First-principles data

Q: What does PET-OMAD-S (machine-learned potential) give for a neutral Ga vacancy (VGa) in OsGa2 (space group Fddd, No. 70) (Ga-rich case, periodic cell with 36 atoms)?
A: The formation energy is 1.53 eV.

Task: estimate the SevenNet-l3i5 (machine-learned potential) result for a neutral Ga vacancy in CaYPd4Ga2 (space group P-6m2) (32-atom cell, from the pure elements).
Answer: formation energy 1.82 eV

Q: What does WC give for a neutral Ca interstitial (Ca_i) in Na3Ca2BiO6 (space group Fddd, No. 70) (relative to the pure elements, supercell of 24 atoms)?
A: The formation energy is -2.74 eV.

Task: estimate the TM result for a neutral He interstitial in BaRhO6I (space group P312) (27-atom cell, from the pure elements) (remark: doubtful: it includes the strain energy of another functional's geometry).
Answer: formation energy 0.10 eV

Q: What does r2SCAN give for a neutral Y vacancy in YB (space group Cmcm) (36-atom cell, B-rich)?
A: The formation energy is 1.75 eV.

Q: What does r2SCAN+rVV10 give for a neutral O vacancy (VO) (site 3 of 4) in GeNO2 (space group Pm, No. 6) (relative to the pure elements, supercell of 32 atoms)?
A: The formation energy is 3.80 eV.

Task: estimate the PBEsol result for a neutral Ta-on-Zr antisite (TaZr) in Y3Zr3TaN8 (space group R-3m, No. 166) (relative to the pure elements, supercell of 30 atoms).
Answer: formation energy 1.37 eV

Q: What does HSE06 give for a neutral S interstitial (S_i) in ZrMoS4 (space group P-3m1, No. 164) (relative to the pure elements, supercell of 48 atoms) (remark: doubtful: it includes the strain energy of another functional's geometry)?
A: The formation energy is 2.04 eV.

Q: What does PET-MAD-S 1.6 (machine-learned potential) give for a neutral S interstitial (S_i) in KTaS5 (space group P21/c, No. 14) (relative to the pure elements, supercell of 56 atoms)?
A: The formation energy is 0.66 eV.

Task: estimate the r2SCAN result for a neutral P vacancy (VP) (site 4 of 6) in In8P6AsSb (space group Pm, No. 6) (relative to the pure elements, supercell of 32 atoms).
Answer: formation energy 2.84 eV

Q: What does PBEsol give for a neutral Ca-on-Ag antisite (CaAg) (site 1 of 3) in SrCa2Ag9 (space group C2/m, No. 12) (relative to the pure elements, supercell of 36 atoms)?
A: The formation energy is 0.87 eV.

Q: What does HSE06 give for a neutral Se vacancy (VSe) in Pb5SSe2Te2 (space group Immm, No. 71) (relative to the pure elements, supercell of 30 atoms) (remark: doubtful: a reported test of magnetic order or of stability may not show what is said of it)?
A: The formation energy is 2.42 eV.

Q: What does r2SCAN give for a neutral Lu vacancy (VLu) in LuAg4 (space group C2/m, No. 12) (Ag-rich case, periodic cell with 30 atoms)?
A: The formation energy is 1.25 eV.

Q: What does PBEsol give for a neutral B vacancy (next to 2 N) in B3NPAs (space group Cm) (24-atom cell, from the pure elements)?
A: The formation energy is 1.75 eV.

Task: estimate the PBEsol result for a neutral Bi vacancy in Ca2SnBi4 (space group I4/mmm) (28-atom cell, from the pure elements) (remark: doubtful).
Answer: formation energy 0.90 eV

Task: estimate the SevenNet-l3i5 (machine-learned potential) result for a neutral Ge-on-Sn antisite (GeSn) in HfSn2GeO8 (space group Immm, No. 71) (relative to the pure elements, supercell of 24 atoms).
Answer: formation energy 0.56 eV